DFT results

## MgCd2BeS4 [I-4]
hybrid DFT (HSE06) results
magnetic moment: 0.00 μB/atom